Simulation summary

Calculations on InFeIr2 [No. 123] (P4/mmm atomic arrangement with 33% mixed pairs) with PBEsol+DMFT yield a largest persistent d-electron local moment in the paramagnet of 2.189 μ_B and a largest unscreened (instantaneous) d-shell local moment of 2.570 μ_B.

With HSE06+D3, we obtain for C4H4O2 [No. 2] (at p = 1 GPa) a calculated Eg^dir of 5.312 eV.

With LAK, we obtain for Sn3TeSe5 [R3] a hole conductivity effective mass (directional harmonic mean) of 0.725 m0.

With MS2, we obtain for W2GaC [R-3m] (on the lattice of Nb2GaC) a N(E) within ~0.2 eV of EF of 0.919 states/eV per atom and an avg. Fermi velocity vF of 3.900 10⁵ m/s.

With GGA-PBEsol, we obtain for Cu5WSi4 [No. 123] (remark: without LO-TO splitting) a top zone-centre optical mode of 335 1/cm.

With r2SCANh, we obtain for Ni2SiO4 [Fd-3m] (-0.5% uniaxial strain along [111]) a net spin moment of 0.57 μB/atom.

Calculations on ScPb2PO6 [No. 123] with r²SCAN yield a formation enthalpy of -1.99 eV atom⁻¹.

With optB88-vdW, we obtain for Sc3Sb2Se [No. 71] a N(E) within ~0.2 eV of EF of 0.409 states/eV per atom, an isotropic shear modulus μ (Hill approximation) of 43.10 GPa, a Hill-averaged Young's modulus of 107.7 GPa, a νH of 0.249, a longitudinal acoustic velocity (polycrystalline average) of 4.942 km/s and an isotropic aggregate VS of 2.858 km/s.